crystal, symmetry, system, method, calculated minimum direct band gap [eV], measured
SnSi3O8, C2/m, -1% uniaxial strain along [010], PBEsol, 3.423, -
Sr2HfSnO6, I4/m, -, HSE06@PBE, 6.370, -
Mg3CTe, Pm-3m, "+2.4% biaxial strain in the (001) plane, other dimensions held", HSE06@PBE, 1.371, -
ordered HfS1.75Se0.25, R3m, -, HSE03, 1.099, -
CsAuO, Cmcm, -, GW (G0W0@PBE), 2.351, -
Bi2Te2S, -, "sheet, +2% biaxial strain in its plane", PBE, 1.097, -
ordered Ga0.75Al0.25As, Amm2, -, GW (G0W0@PBE), 1.121, "Ga0.75Al0.25As (alloy, F-43m): band gap 1.81 eV (film, 300 K, direct, reflectivity)"
LiICl2, R-3m, -, GW (G0W0@LDA), 4.143, -
hexagonal lithium phosphide, -, "+3% biaxial strain in the (0001) plane, other dimensions held", PBE+D3, 2.128, -
ordered CdSe0.25Te0.75, P3m1, -2% biaxial strain in the (0001) plane, HSE06@PBE, 0.965, -
InGaSSe, P3m1, -3% biaxial strain in the (0001) plane, HSE06@PBE, 2.016, -
Cd3SSe2, Cm, -1% uniaxial strain along [001], SCAN, 1.092, -